DFT results

With r2SCAN+rVV10, we obtain for a tetragonal P4mm BaTiO3(001) ferroelectric capacitor with Fe(001) electrodes under short-circuit boundary conditions (16 cation planes thick, ending in TiO2 below and BaO above, bcc Fe strained to fit the film, abrupt single-domain model, polarized away from the top interface, at the interface that the polarization points away from) (remark: not checked against measurements) a film–electrode spacing, measured from the outermost cations to the first electrode plane of 2.51 Å, an electrode rumpling (first atomic layer) of 0.54 Å, a total Bader charge in the interface-side half of the electrode slab of 1.30 e/nm², a mean magnetic moment in the electrode's first plane of 3.00 μB, a Bader atomic charge averaged over the film's outermost O atoms of -1.33 e and a Δz_max of the film's O beyond its outermost cations of 0.31 Å.
With r2SCAN+rVV10, we obtain for a shorted capacitor of wurtzite Al0.75Y0.25N (0001) between W(110) electrodes (8 cation planes thick, ordered alloy with zigzag chains of the rarer cation, bcc W strained to fit the film, single domain, at the interface that the polarization points toward) (remark: not checked against measurements; the electrode is strained by up to 5.4%; an interface reacted; the film reconstructed here) a film–electrode spacing, measured from the outermost cations to the first electrode plane of 2.60 Å, an electrode rumpling (first atomic layer) of 0.50 Å, a total Bader charge in the interface-side half of the electrode slab of -2.55 e/nm², a Bader atomic charge averaged over the film's outermost N atoms of -2.21 e and a Δz_max of the film's N beyond its outermost cations of 1.34 Å.
With r2SCAN+rVV10, we obtain for a tetragonal P4mm BaTiO3(001) ferroelectric capacitor with Cr(001) electrodes under short-circuit boundary conditions (16 cation planes thick, ending in TiO2 below and BaO above, bcc Cr strained to fit the film, abrupt single-domain model, polarized away from the top interface, at the interface that the polarization points toward) (remark: not checked against measurements) a film–electrode spacing, measured from the outermost cations to the first electrode plane of 1.80 Å, an electrode rumpling (first atomic layer) of 0.00 Å, a total Bader charge in the interface-side half of the electrode slab of 2.90 e/nm², a Bader atomic charge averaged over the film's outermost O atoms of -1.27 e and a Δz_max of the film's O beyond its outermost cations of -0.08 Å.
Calculations on a tetragonal P4mm BaTiO3(001) ferroelectric capacitor with Pt(001) electrodes under short-circuit boundary conditions (17 cation planes thick, ending in TiO2, fcc Pt strained to fit the film, abrupt single-domain model, with Al in place of all the outermost cations at its top interface, polarized toward the top interface, reached by spontaneous reversal from the opposite polarity, at the interface that the polarization points toward) with r2SCAN+rVV10 (remark: not checked against measurements) yield a film–electrode spacing, measured from the outermost cations to the first electrode plane of 2.18 Å, an electrode rumpling (first atomic layer) of 0.00 Å, a total Bader charge in the interface-side half of the electrode slab of 0.62 e/nm², a Bader atomic charge averaged over the film's outermost O atoms of -1.37 e and a Δz_max of the film's O beyond its outermost cations of 0.06 Å.
Calculations on tetragonal P4mm PbTiO3 (001) grown on a SrO-terminated SrRuO3(001) bottom electrode and capped with an Ag(001) top electrode, in short circuit (17 cation planes thick, ending in TiO2, cubic perovskite SrRuO3 and fcc Ag strained to fit the film, abrupt single-domain model, polarized away from the top interface, at the interface that the polarization points away from) with r2SCAN+rVV10 (remark: not checked against measurements; the top electrode is strained by up to 5.0%) yield a film–electrode spacing, measured from the outermost cations to the first electrode plane of 2.57 Å, an electrode rumpling (first atomic layer) of 0.00 Å, a total Bader charge in the interface-side half of the electrode slab of 2.16 e/nm², a Bader atomic charge averaged over the film's outermost O atoms of -1.19 e and a Δz_max of the film's O beyond its outermost cations of 0.31 Å.
With r2SCAN+rVV10, we obtain for ferroelectric orthorhombic (Pca2_1) Hf0.5Zr0.5O2(001) sandwiched between short-circuited Si-terminated CoSi2(001) electrodes (8 cation planes thick, ordered alloy, fluorite-type CoSi2 strained to fit the film, abrupt single-domain model, polarization counted from cubic fluorite, with 1/2 F added for each outermost cation at its top interface, polarized away from the top interface, at the interface that the polarization points toward) (remark: not checked against measurements; the electrode is strained by up to 5.1%; an electrode reconstructed) a film–electrode spacing, measured from the outermost cations to the first electrode plane of 2.31 Å, an electrode rumpling (first atomic layer) of 0.07 Å, a total Bader charge in the interface-side half of the electrode slab of 1.68 e/nm², a Bader atomic charge averaged over the film's outermost O atoms of -1.49 e and a Δz_max of the film's O beyond its outermost cations of 0.62 Å.
Calculations on a short-circuited TiN(111)/ZrO2(001)/TiN(111) capacitor with a polar Pca2_1 film and Ti-terminated electrodes (8 cation planes thick, rock-salt TiN strained to fit the film, abrupt single-domain model, polarization counted from cubic fluorite, with 1/2 O added and 1/2 H added for each outermost cation at its top interface, polarized away from the top interface, at the interface that the polarization points away from) with r2SCAN+rVV10 (remark: not checked against measurements) yield a film–electrode spacing, measured from the outermost cations to the first electrode plane of 2.87 Å, an electrode rumpling (first atomic layer) of 0.19 Å, a total Bader charge in the interface-side half of the electrode slab of 9.80 e/nm², a Bader atomic charge averaged over the film's outermost H atoms of -0.62 e, a Bader atomic charge averaged over the film's outermost O atoms of -1.36 e and a Δz_max of the film's H beyond its outermost cations of 1.72 Å.
With r2SCAN+rVV10, we obtain for (0001)-oriented wurtzite Ga0.67Sc0.33N between shorted (111)-oriented iridium electrodes (8 cation planes thick, ordered alloy with zigzag chains of the rarer cation, fcc Ir strained to fit the film, abrupt single-domain model, at the interface that the polarization points away from) (remark: not checked against measurements) a film–electrode spacing, measured from the outermost cations to the first electrode plane of 2.62 Å, an electrode rumpling (first atomic layer) of 0.27 Å, a total Bader charge in the interface-side half of the electrode slab of 1.58 e/nm², a Bader atomic charge averaged over the film's outermost N atoms of -1.44 e and a Δz_max of the film's N beyond its outermost cations of 0.83 Å.
With r2SCAN+rVV10, we obtain for a shorted capacitor of wurtzite Al0.67Sc0.33N (0001) on Pt(111) and under Ti(0001) (8 cation planes thick, ordered alloy with zigzag chains of the rarer cation, fcc Pt and hcp Ti strained to fit the film, single domain, polarized toward the top interface, at the interface that the polarization points toward) (remark: not checked against measurements; an electrode reconstructed; an interface reacted) a film–electrode spacing, measured from the outermost cations to the first electrode plane of 2.32 Å, an electrode rumpling (first atomic layer) of 1.91 Å, a total Bader charge in the interface-side half of the electrode slab of 18.14 e/nm², a Bader atomic charge averaged over the film's outermost N atoms of -1.93 e and a Δz_max of the film's N beyond its outermost cations of 3.02 Å.
Calculations on a ferroelectric o-phase (Pca21) HfO2 (001) layer between two grounded Mo (110) contacts (8 cation planes thick, bcc Mo strained to fit the film, abrupt single-domain model, polarization counted from cubic fluorite, with 1/2 O added and 1/2 H added for each outermost cation at its top interface, polarized away from the top interface, at the interface that the polarization points away from) with r2SCAN+rVV10 (remark: not checked against measurements) yield a film–electrode spacing, measured from the outermost cations to the first electrode plane of 3.08 Å, an electrode rumpling (first atomic layer) of 0.30 Å, a total Bader charge in the interface-side half of the electrode slab of 7.92 e/nm², a Bader atomic charge averaged over the film's outermost H atoms of -0.46 e, a Bader atomic charge averaged over the film's outermost O atoms of -1.20 e and a Δz_max of the film's H beyond its outermost cations of 1.69 Å.
With r2SCAN+rVV10, we obtain for (0001)-oriented wurtzite Al0.67Sc0.33N between shorted (110)-oriented molybdenum electrodes (8 cation planes thick, ordered alloy with zigzag chains of the rarer cation, bcc Mo strained to fit the film, single domain, with Mg in place of all the outermost cations at its top interface, polarized toward the top interface, at the interface that the polarization points away from) (remark: not checked against measurements; an interface reacted) a film–electrode spacing, measured from the outermost cations to the first electrode plane of 2.55 Å, an electrode rumpling (first atomic layer) of 0.28 Å, a total Bader charge in the interface-side half of the electrode slab of 3.30 e/nm², a Bader atomic charge averaged over the film's outermost N atoms of -2.03 e and a Δz_max of the film's N beyond its outermost cations of 0.86 Å.
With r2SCAN+rVV10, we obtain for a shorted capacitor of wurtzite Al0.86Sc0.14N (0001) between Nb-ended NbN(111) electrodes (8 cation planes thick, ordered alloy with zigzag chains of the rarer cation, rock-salt NbN strained to fit the film, abrupt single-domain model, at the interface that the polarization points away from) (remark: not checked against measurements) a film–electrode spacing, measured from the outermost cations to the first electrode plane of 2.57 Å, an electrode rumpling (first atomic layer) of 0.34 Å, a total Bader charge in the interface-side half of the electrode slab of 5.06 e/nm², a Bader atomic charge averaged over the film's outermost N atoms of -2.19 e and a Δz_max of the film's N beyond its outermost cations of 0.77 Å.